First-principles data

1. hydroxylated (101) surface of α-cristobalite SiO$_{2}$, 4.9 OH nm⁻², all single silanols, reaction Y-O-H* + HfCl4 → Y-O-HfCl3* + HCl (next cycle's ligand exchange; following O-H* + YCp3 → O-Y(C5H5)2* + CpH and then O-Y(C5H5)2* + H2O → O-Y(C5H5)(OH)* + CpH and then O-Y(C5H5)(OH)* + H2O → O-Y(OH)2* + CpH; the grafted Y is bonded to three O and one OH of the surface), 1.63 nm² slab cell: ωB97M-V//r2SCAN+rVV10 (remark: r2SCAN+rVV10 missed its lab check on barriers; a surface group had already gained or lost an atom, unlike in the equation; no saddle was found; the starting fragment isn't quite the equation's) energy barrier measured from the adsorbed state 2.02 eV
2. amorphous InGaZnO4 of low density (5.53 g/cm³), In atom (neighbours O at 2.11, 2.12, 2.13 and 2.26 Å; nearest metal In at 3.05 Å; 2.15 Å from the defect) with the most spin in its sphere at an O vacancy (charge +1; the missing O was bonded to 2 In and 1 Ga; nearest metals In at 1.9 Å, In at 2.2 Å, Ga at 2.9 Å, Ga at 3.2 Å and Zn at 3.2 Å): LAK on r2SCAN geometries (remark: a learned potential made the glass; this form is never the stable one in HSE06) local s spin magnetization inside the PAW sphere 0.087 electrons, p-projected spin density integrated over the atomic PAW sphere 0.067 electrons, d contribution to the atomic spin moment inside the PAW sphere 0.007 electrons
3. surface reaction RhO(CH$_{2}$CHCHCH$_{2}$)_ads → RhO_ads + CH$_{2}$CHCHCH$_{2}$_ads over Rh(211): optB88-vdW//rev-vdW-DF2 (remark: the same calculation in rev-vdW-DF2 missed its lab check) energy barrier for the surface reaction from the adsorbed initial state 0.31 eV
4. chlorine transfer from adsorbed Ta(NH$_{3}$)Cl$_{4}$ to the N-terminated ε-TaN(10-11) surface to form adsorbed Ta(NH$_{3}$)Cl$_{3}$: harmonic transition-state theory on rev-vdW-DF2 (remark: this method missed its lab check on barriers; the saddle is mainly another motion than the bond's breaking) log10 of the forward rate constant in s⁻¹ at 200 °C 11.3, log10 of the forward rate constant in s⁻¹ at 300 °C 11.6, log10 of the forward rate constant in s⁻¹ at 400 °C 11.8, log10 of the backward rate constant in site⁻¹ s⁻¹ at 300 °C and unit coverages 1.4
5. T-phase (P42/nmc) Hf$_{0.5}$Zr$_{0.5}$O$_{2}$ (101) film with 2 layers of metal ions and vacuum on both sides, clean slab, Hf and Zr on alternating planes, indexed to a 3.6 × 3.6 × 5.2 Å bulk cell: LDA on r2SCAN+rVV10 geometries (remark: not checked against measurements) γ$_{surf}$ (mean of both faces) 1.39 J/m^2, energy measured from that of the bulk P21/c monoclinic structure 1060.1 meV per cation, bulk energy of the parent phase with respect to monoclinic P21/c bulk 84.7 meV per cation, absolute value of the vacuum-level discontinuity across the film 0.03 eV
6. H-passivated Si(100)-(2×1), each dimer atom bonded to one H, reaction Si-H* + MoOCl4 → Si-MoOCl3* + HCl (ligand exchange on a hydrogen-ended surface), 1.18 nm² slab cell: r2SCAN+rVV10 (remark: not checked against measurements; a higher saddle may lie on the way; the path was followed in a higher electronic state) ΔE$_{TS}$ with reactants at infinite separation as reference 0.34 eV, reverse activation barrier measured from the adsorbed final state 0.43 eV
7. gaseous CoCp(N2), name: (cyclopentadienyl)(dinitrogen)cobalt: B2GP-PLYP-D3(BJ)//ωB97X-D3(BJ) (remark: not checked against measurements) ionization energy (adiabatic) 7.35 eV, adiabatic EA 0.07 eV
8. gaseous V(O)H2⁻, triplet, anion of: dihydridooxovanadium: PBE0-D3(BJ)//ωB97X-D3(BJ) (remark: the singlet is spin-contaminated, so the true gap is probably about twice this) triplet-to-singlet electronic energy change 0.33 eV
9. intermediate of the gas-phase ligand exchange Ta((CH3)3CN)(N(CH3)2)3 + AlH3 → TaH((CH3)3CN)(N(CH3)2)2 + AlH2(N(CH3)2), singlet state, old and new bonds both present: ωB97X-D3(BJ) length of the Ta–N bond that is cleaved in the reaction 2.18 Å, MBO(Ta–N) for the bond broken during the reaction 0.59, length of the Al–H bond that is cleaved in the reaction 1.65 Å, MBO(Al–H) for the bond broken during the reaction 0.62, Ta-H internuclear distance for the bond formed in going from reactants to products 2.18 Å, Mayer bond order of the new Ta–H bond made by the reaction 0.27
10. periodic bulk crystal of MgF$_{2}$ (P42/mnm), etch reaction MgF2(s) + PMe3(g) → MgF2(PMe3)(g): ωB97M-V//r2SCAN+rVV10 (remark: only r2SCAN+rVV10 has a lab check's verdict) overall reaction energy per removed atom 3.17 eV
11. wurtzite GaN with Sc on 50% of the cation sites, with the dopants confined to every second basal plane, stress-free, Ga24Sc24N48 cell: r2SCAN+rVV10 density ρ 4.629 g cm⁻³, effective polar-mode frequency perpendicular to the c-axis 529 1/cm, effective IR-active phonon frequency for E ∥ c 466 1/cm
12. oxygen vacancy near the Si$_{4}$O$_{5}$N$_{2}$/Si(001) interface, 0.8 Å into the amorphous Si4O5N2 from interface 1, total charge 0, reaction: among the atoms of Si-Si + H2, a step that breaks H-H and forms Si-H and Si-H: hybrid DFT (HSE06) (remark: one path at one site in one model; not checked against measurements) energy of the initial state with respect to the neutral site plus free H$_{2}$ 0.44 eV, FS energy referenced to the separated reactants, neutral site and gas-phase H$_{2}$ -1.77 eV
13. amorphous mixed oxide of indium, gallium and zinc in the atomic proportions 4:2:3, O atom (bonded to 3 In and 1 Zn; 3.44 Å from the defect) at interstitial H (charge -1; as a hydroxyl; nearest metals Zn at 2.6 Å, In at 2.6 Å, In at 2.7 Å, Ga at 2.8 Å and Ga at 3.1 Å): LAK on r2SCAN geometries (remark: such values missed their lab check; a learned potential made the glass; it may ionize in a larger cell; metals trap two of the electrons, and in HSE06 such forms are almost never as stable as charge +1) ¹⁷O quadrupolar coupling constant C_Q 3.81 MHz
14. electron-impact dissociative attachment of CF$_{3}$CH=CHF gas producing CF$_{3}$CHCF + H⁻, parent molecule: (E)-1,3,3,3-tetrafluoropropene: CCSD(T)//ωB97X-D3(BJ) (remark: not checked against measurements) E$_{th}$ (thermochemical, 0 K) 4.13 eV
15. Ge (Fd-3m) doped with 1.56 at.% substitutional In (6.8×10²⁰ cm⁻³), periodically repeated neutral dopants, lattice constants fixed at the undoped r2SCAN values, no SOC, L-point conduction band edge: HSE06 on r2SCAN geometries (remark: not checked against measurements) Fermi level position below the valence band maximum 0.311 eV, depth of E$_{F}$ below the CB edge 0.953 eV
16. (0001)-oriented α-Al$_{2}$O$_{3}$ with its surface hydroxylated to 15.3 bridging OH per nm², surface O atom (bonded to H and 2 Al, and to In of the adsorbate; donating 2 H bonds to O; 0.1 Å above the adsorbate-free surface's top heavy atom) beside the adsorbed product of the step O-H* + InMe3 → O-InMe2* + CH4, adsorbed at an areal density of 0.73/nm²: HSE06 ΔSCF on r2SCAN+rVV10 geometries (remark: its lab check passed, but had no case like this; the product may have lower forms) E$_{B}$(O 1s) (adsorbate-free surface E$_{vac}$ = 0, calibrated to one experimental line) 535.98 eV, oxygen 1s core-electron binding energy shift (ΔCEBE) from the same level in the substrate 1.82 eV
17. W-substituted Cu(111) (one host atom replaced in the top layer): BEEF-vdW on rescaled rev-vdW-DF2 geometries (remark: the same calculation in rev-vdW-DF2 missed its lab check on pure metals) E$_{f}$(W_Cu) with respect to solid W and Cu 2.93 eV, ΔE$_{seg}$ (this site minus the equivalent site at 4.1 Å depth) 0.69 eV
18. isolated Ru⁰–W⁰ atom pair, lowest-energy electronic solution found, classical scattering integral over the repulsive part of the pair potential, energy as E$_{CM}$: scalar-relativistic MP2 (remark: not checked against measurements; less sure, as one determinant describes the pair poorly; far from CCSD(T), as second order isn't enough) momentum-transport cross section for collisions at 100 eV 4.62 Å²
19. β-silicon nitride, O interstitial complexed with an O interstitial, lowest-energy configuration for each charge state: hybrid DFT (HSE06) (remark: the supercell may bias an open shell's anisotropy; not checked against measurements) rate of change of the formation energy with equibiaxial tensile strain in (001), charge -1, Fermi level at the top of the valence band -313 meV/%, dE_f/dε for uniaxial stress ∥ [100] (ε > 0 in tension, q = -1, E$_{F}$ = E$_{VBM}$, min. over orientations) -150 meV/%, upper limit over orientations of the formation energy vs. tensile strain slope, uniaxial stress along [100], charge -1, Fermi energy at the valence band edge -41 meV/%
20. interstitially incorporated Na in amorphous SiO$_{2}$, charge state q = +1, electron chemical potential at midgap, average over the cells' most stable sites: r2SCAN+rVV10 on r2SCAN geometries (remark: not checked against measurements; a learned potential made the glass) E$_{sol}$ (ref. bulk Na) -1.94 eV, solution energy relative to a free Na atom -3.08 eV
21. Al3Ta (I4/mmm), randomly placed Ta atoms on Al sites, D022 structure, 6.2 per 100 lattice sites, or 8% of the Al sites: LDA on PBEsol geometries N(E$_{F}$) 0.32 states/(eV atom)
22. monoclinic hafnia, Ti interstitial, +1 charge state, S = 1/2, near-Ci symmetry: DD-PBE0 on HSE06 geometries net spin magnetization summed over all Hf sites 0.10 electrons, net spin magnetization summed over all O sites 0.21 electrons, net spin magnetization summed over all Ti sites 0.69 electrons
23. R3m InGaZnO$_{4}$ with 11.1% of the In atoms replaced by Tl (1.4×10²¹ cm⁻³), crystal with separate Ga and Zn layers, neutral dopants in a periodic supercell, undoped r2SCAN lattice parameters, without SOC: DFT (r2SCAN) (remark: not checked against measurements) number of delocalized host-band carriers per dopant atom 0.00
24. Mo(110) + adatom, reaction Mo(acac)* → Mo(acac)(g) at the added Mo atom (originally bonded to 4 Mo), lateral cell area of 1.75 nm²: rev-vdW-DF2//r2SCAN+rVV10 (remark: not checked against measurements; a state may be metastable; another spin state is close in energy) E$_{des}$ of the etch product 6.70 eV